Simulation summary

With DFT-PBEsol, we obtain for Ag6InSn intermetallic [P4/mmm] (-2% uniaxial deformation along [001]) a calculated band gap Eg of 0.0 eV. With DFT (r2SCAN), we obtain for Pd6GeSi2 [P-62m] (+0.5% uniaxial deformation along [11-20]) a calculated band gap Eg of 0.0 eV. Calculations on Mo6PtAl intermetallic [Pm-3] (-1.5% uniaxial deformation along [110]) with EAM (force field) yield a volume of 16 Å³ per atom. Calculations on rock-salt ZnO [Fm-3m] (+1.6% biaxial strain in the (001) plane) with WC yield a calculated band gap Eg of 0.7 eV. When unstrained ZnO (P63mc) is measured, the band gap is 3.2 eV (bulk). With DFT-PBE, we obtain for ordered ZrSi0.5Ge0.5 [Pmmm] an electronic density of states near the Fermi level (within about 0.2 eV) of 0.405 states/eV per atom. With DFT-PBEsol, we obtain for Si4CGe3 [Amm2] (-1.6% uniaxial deformation along [010]) a volume of 18 Å³ per atom. With DFT (r2SCAN), we obtain for magnesium nickel oxide (MgNi4O6) [Cmcm] a calculated Eg sampled on the k-grid (possibly larger than the full-zone gap, set to 0 when less than 0.1 eV) of 0.00 eV. Calculations on titanium nickel phosphide (Ti4Ni3P8) [P-4m2] (biaxially strained by -2.4% in the (001) plane) with PET-OMat-S (machine-learned potential) yield a strain energy of 11.89 meV atom⁻¹ and a half-trace of the in-plane stress tensor (compression negative) of -6.146 GPa. Calculations on ruthenium silicide (Ru5Si3) [P63/mcm] with DFT (LDA) yield an electronic density of states near the Fermi level (within about 0.4 eV) of 0.729 states/eV per atom. With EAM (force field), we obtain for TiW intermetallic [Pm-3m] a total energy with respect to the R3 structure of 10.25 meV atom⁻¹. With r2SCAN+rVV10, we obtain for ordered FeSe0.5Te0.5 [P4mm] an electronic density of states near the Fermi level (within about 0.2 eV) of 0.634 states/eV per atom, a mean carrier speed at the Fermi energy of 3.557 10⁵ m/s, a DOS spin polarization near EF of 34.76 % and a largest atomic spin magnetic moment of 2.530 Bohr magnetons. Calculations on BaCrSb2 [I4/mmm] (+1.6% uniaxial strain along [001]) with DFT-PBE yield a magnetic moment of 0.0 Bohr magnetons per atom. With DFT-PBEsol, we obtain for silver copper chromium oxide (AgCuCr2O4) [C2/m] (strained +2.25% in shear between [100] and [010]) (remark: doubtful) a τ_shear of 0.565 GPa. Calculations on rubidium magnesium fluoride [Pm-3m] (lattice fixed to that of KMgF3) with DFT (r2SCAN) yield an incompressibility of 103 GPa. Calculations on Nb3VC3Si [P3m1] with DFT (r2SCAN) yield a volume of 12 Å³ per atom. Calculations on cadmium cobalt manganese oxide (Cd3CoMn8O16) [C222] with DFT (r2SCAN) yield a magnetic moment of 0.1 Bohr magnetons per atom.